PBE run on VFeSb (P-3m1), nonmagnetic calculation finished: volume per atom = 15 Å3/atom
PBE0 run on Na(ClO4)He4 (F-43m) finished: volume per atom = 17 Å3/atom
r²SCAN run on KCu₂TaS₄ (Ama2) finished: volume per atom = 24 Å3/atom
r2SCAN+U run on Ba2BiFeO6 (R-3m) finished: volume per atom = 14 Å3/atom
r²SCAN run on CaY₂Be₃Si₃ (P-62m) finished: volume per atom = 18 Å3/atom
r²SCAN run on LiMgF₃ (R-3) finished: volume per atom = 10 Å3/atom
r²SCAN run on Ba₂FeN₃ (Cmce) finished: volume per atom = 18 Å3/atom
PBE run on CsLiWO4 (P63) finished: volume per atom = 21 Å3/atom